First-principles data

Compound  Space group  Functional  Result
O3-VNaS2  R-3m  r2SCAN meta-GGA  3d-projected local density of states at the Fermi level per eV per vanadium atom 0.42; 3p-projected local density of states at the Fermi level per eV per sulfur atom 0.084
monoclinic GaPtBa2N  P2_1/m  r2SCAN+rVV10  5d-projected local density of states at the Fermi level per eV per barium atom 0.22; 5d-projected local density of states at the Fermi level per eV per platinum atom 0.12; 4s-projected local density of states at the Fermi level per eV per gallium atom 0.031; 4p-projected local density of states at the Fermi level per eV per gallium atom 0.34; 2p-projected local density of states at the Fermi level per eV per nitrogen atom 0.087
monoclinic Al3Mg9Ba2  C2/c  r2SCAN meta-GGA  5d-projected local density of states at the Fermi level per eV per barium atom 0.72; 3p-projected local density of states at the Fermi level per eV per aluminum atom 0.35
orthorhombic IrRu3Zr4  Pmmm  r2SCAN meta-GGA  4d-projected local density of states at the Fermi level per eV per zirconium atom 0.35; 4d-projected local density of states at the Fermi level per eV per ruthenium atom 0.49; 5d-projected local density of states at the Fermi level per eV per iridium atom 0.49
tetragonal Sn4AgFe  I4/mcm  r2SCAN meta-GGA  3d-projected local density of states at the Fermi level per eV per iron atom 0.56; 4d-projected local density of states at the Fermi level per eV per silver atom 0.050; 5s-projected local density of states at the Fermi level per eV per tin atom 0.051; 5p-projected local density of states at the Fermi level per eV per tin atom 0.21
Sr3RuO6  R-3  r2SCAN meta-GGA  4d-projected local density of states at the Fermi level per eV per strontium atom 0.080; 4d-projected local density of states at the Fermi level per eV per ruthenium atom 2.16; 2p-projected local density of states at the Fermi level per eV per oxygen atom 0.51
trigonal W5V5Ti2  P3m1  r2SCAN meta-GGA  3d-projected local density of states at the Fermi level per eV per titanium atom 0.73; 3d-projected local density of states at the Fermi level per eV per vanadium atom 0.90; 5d-projected local density of states at the Fermi level per eV per tungsten atom 0.42
orthorhombic Mo5Ta  Cmmm  r2SCAN meta-GGA  5d-projected local density of states at the Fermi level per eV per tantalum atom 0.41; 4d-projected local density of states at the Fermi level per eV per molybdenum atom 0.39
Nb3Rh3Ir2  Pmmm  r2SCAN meta-GGA  4d-projected local density of states at the Fermi level per eV per niobium atom 1.01; 4d-projected local density of states at the Fermi level per eV per rhodium atom 0.55; 5d-projected local density of states at the Fermi level per eV per iridium atom 0.45
tetragonal Pt3MgY2Ge4  P-4m2  r2SCAN meta-GGA  4d-projected local density of states at the Fermi level per eV per yttrium atom 0.38; 5d-projected local density of states at the Fermi level per eV per platinum atom 0.21; 4s-projected local density of states at the Fermi level per eV per germanium atom 0.039; 4p-projected local density of states at the Fermi level per eV per germanium atom 0.29
tetragonal Ba5Ge3F  I4/mcm  r2SCAN meta-GGA  5d-projected local density of states at the Fermi level per eV per barium atom 0.36; 4s-projected local density of states at the Fermi level per eV per germanium atom 0.012; 4p-projected local density of states at the Fermi level per eV per germanium atom 1.16; 2p-projected local density of states at the Fermi level per eV per fluorine atom 0.016
rhombohedral Al3Au6Y2  R-3c  r2SCAN meta-GGA  4d-projected local density of states at the Fermi level per eV per yttrium atom 0.93; 5d-projected local density of states at the Fermi level per eV per gold atom 0.069; 3p-projected local density of states at the Fermi level per eV per aluminum atom 0.32
LaBi2RuO8  Cmmm  r2SCAN meta-GGA  5d-projected local density of states at the Fermi level per eV per lanthanum atom 0.040; 4f-projected local density of states at the Fermi level per eV per lanthanum atom 0.016; 6s-projected local density of states at the Fermi level per eV per bismuth atom 0.075; 6p-projected local density of states at the Fermi level per eV per bismuth atom 0.062; 4d-projected local density of states at the Fermi level per eV per ruthenium atom 1.13; 2p-projected local density of states at the Fermi level per eV per oxygen atom 0.20
tetragonal Al4CuRh2  P4/mmm  r2SCAN meta-GGA  4d-projected local density of states at the Fermi level per eV per rhodium atom 0.46; 3d-projected local density of states at the Fermi level per eV per copper atom 0.13; 3p-projected local density of states at the Fermi level per eV per aluminum atom 0.33
hexagonal Ga3Ni2Dy  P6/mmm  r2SCAN meta-GGA  5d-projected local density of states at the Fermi level per eV per dysprosium atom 0.52; 3d-projected local density of states at the Fermi level per eV per nickel atom 0.37; 4s-projected local density of states at the Fermi level per eV per gallium atom 0.046; 4p-projected local density of states at the Fermi level per eV per gallium atom 0.19
tetragonal Ga3Pd4ScCa2  P-4m2  r2SCAN meta-GGA  3d-projected local density of states at the Fermi level per eV per calcium atom 0.40; 3d-projected local density of states at the Fermi level per eV per scandium atom 0.91; 4d-projected local density of states at the Fermi level per eV per palladium atom 0.23; 4s-projected local density of states at the Fermi level per eV per gallium atom 0.053; 4p-projected local density of states at the Fermi level per eV per gallium atom 0.61
SrAuSn2  P21/m  r2SCAN meta-GGA  4d-projected local density of states at the Fermi level per eV per strontium atom 0.26; 5d-projected local density of states at the Fermi level per eV per gold atom 0.087; 5s-projected local density of states at the Fermi level per eV per tin atom 0.054; 5p-projected local density of states at the Fermi level per eV per tin atom 0.32
RaHg4F12  Im-3m  r2SCAN meta-GGA  6d-projected local density of states at the Fermi level per eV per radium atom 0.006; 5d-projected local density of states at the Fermi level per eV per mercury atom 0.44; 2p-projected local density of states at the Fermi level per eV per fluorine atom 0.25
monoclinic In3Ta4Ti2C3  C2/c  r2SCAN meta-GGA  3d-projected local density of states at the Fermi level per eV per titanium atom 0.58; 5d-projected local density of states at the Fermi level per eV per tantalum atom 0.44; 5s-projected local density of states at the Fermi level per eV per indium atom 0.007; 5p-projected local density of states at the Fermi level per eV per indium atom 0.13; 2p-projected local density of states at the Fermi level per eV per carbon atom 0.051
orthorhombic AlAu3Sr2  Fmmm  r2SCAN meta-GGA  4d-projected local density of states at the Fermi level per eV per strontium atom 0.52; 5d-projected local density of states at the Fermi level per eV per gold atom 0.078; 3p-projected local density of states at the Fermi level per eV per aluminum atom 1.19
orthorhombic Pd4Se  Fdd2  r2SCAN meta-GGA  4d-projected local density of states at the Fermi level per eV per palladium atom 0.42; 4p-projected local density of states at the Fermi level per eV per selenium atom 0.51
CrPd5Pt2  Pbam  r2SCAN meta-GGA  3d-projected local density of states at the Fermi level per eV per chromium atom 1.42; 4d-projected local density of states at the Fermi level per eV per palladium atom 1.23; 5d-projected local density of states at the Fermi level per eV per platinum atom 1.35
cubic TiCu3Se4  P-43m  r2SCAN meta-GGA  3d-projected local density of states at the Fermi level per eV per copper atom 1.09; 3d-projected local density of states at the Fermi level per eV per titanium atom 0.89; 4p-projected local density of states at the Fermi level per eV per selenium atom 1.09
tetragonal Ni4V4NbP4  I4/m  r2SCAN meta-GGA  4d-projected local density of states at the Fermi level per eV per niobium atom 0.26; 3d-projected local density of states at the Fermi level per eV per vanadium atom 0.99; 3d-projected local density of states at the Fermi level per eV per nickel atom 0.48; 3p-projected local density of states at the Fermi level per eV per phosphorus atom 0.088
cubic ZnIr2Ti  Fm-3m  r2SCAN meta-GGA  3d-projected local density of states at the Fermi level per eV per titanium atom 0.046; 5d-projected local density of states at the Fermi level per eV per iridium atom 0.12; 3d-projected local density of states at the Fermi level per eV per zinc atom 0.001
NiRh2S4  Fd-3m  r2SCAN meta-GGA  3d-projected local density of states at the Fermi level per eV per nickel atom 1.07; 4d-projected local density of states at the Fermi level per eV per rhodium atom 0.40; 3p-projected local density of states at the Fermi level per eV per sulfur atom 0.36
La3B4  Immm  r2SCAN meta-GGA  5d-projected local density of states at the Fermi level per eV per lanthanum atom 0.83; 4f-projected local density of states at the Fermi level per eV per lanthanum atom 0.10; 2p-projected local density of states at the Fermi level per eV per boron atom 0.16
tetragonal ZrSc14Y  P4/mmm  r2SCAN meta-GGA  4d-projected local density of states at the Fermi level per eV per yttrium atom 0.57; 3d-projected local density of states at the Fermi level per eV per scandium atom 0.85; 4d-projected local density of states at the Fermi level per eV per zirconium atom 0.72
CoPdSb  P4/nmm  r2SCAN meta-GGA  3d-projected local density of states at the Fermi level per eV per cobalt atom 0.33; 4d-projected local density of states at the Fermi level per eV per palladium atom 0.15; 5s-projected local density of states at the Fermi level per eV per antimony atom 0.030; 5p-projected local density of states at the Fermi level per eV per antimony atom 0.14
orthorhombic In3ZnSr  Cmcm  r2SCAN meta-GGA  4d-projected local density of states at the Fermi level per eV per strontium atom 0.27; 3d-projected local density of states at the Fermi level per eV per zinc atom 0.006; 5s-projected local density of states at the Fermi level per eV per indium atom 0.054; 5p-projected local density of states at the Fermi level per eV per indium atom 0.25
OsO2  P42/mnm  r2SCAN meta-GGA  5d-projected local density of states at the Fermi level per eV per osmium atom 0.75; 2p-projected local density of states at the Fermi level per eV per oxygen atom 0.14
trigonal Hg2KCsSb2  P-3m1  r2SCAN+rVV10  5d-projected local density of states at the Fermi level per eV per mercury atom 0.006; 5s-projected local density of states at the Fermi level per eV per antimony atom 0.00; 5p-projected local density of states at the Fermi level per eV per antimony atom 0.071